At the r²SCAN+rVV10 level, a shorted thin-film capacitor of wurtzite-structured Al$_{0.67}$Sc$_{0.33}$N(0001) with Ti-terminated TiN(111) as top and bottom electrodes (8 cation planes thick, ordered alloy with zigzag chains of the rarer cation, rock-salt TiN strained to fit the film, single domain, with Mg in place of all the outermost cations at its top interface, polarized away from the top interface, at the interface that the polarization points away from) (remark: not checked against measurements; the electrode is strained by up to 5.6%) shows an interlayer spacing between the last cation layer of the film and the first electrode layer of 2.56 Å, a buckling of the first electrode layer of 0.03 Å, a σ$_{Bader}$ (electrode half next to the interface) of 9.53 e/nm², an average Bader charge of the film's outermost N atoms of -2.03 e and a maximum N–cation rumpling at the film's termination (positive for N outward) of 1.21 Å.
According to r²SCAN+rVV10, a short-circuited Mo(110)/Hf$_{0.5}$Zr$_{0.5}$O$_2$(001)/Mo(110) capacitor with a polar Pca2_1 film (8 cation planes thick, ordered alloy, bcc Mo strained to fit the film, single domain, polarization counted from cubic fluorite, with Sn in place of all the outermost cations at its top interface, polarized away from the top interface, at the interface that the polarization points away from) (remark: not checked against measurements; an interface reacted) has an interlayer spacing between the last cation layer of the film and the first electrode layer of 2.81 Å, a buckling of the first electrode layer of 0.33 Å, a σ$_{Bader}$ (electrode half next to the interface) of 6.22 e/nm², an average Bader charge of the film's outermost O atoms of -1.12 e and a maximum O–cation rumpling at the film's termination (positive for O outward) of 1.65 Å.